Compound  Space group  System  Method  Calculated bandgap [eV]
Mg2Cd2Se3Te  P3m1  +1.2% biaxial strain in the (0001) plane  PBE0  2.52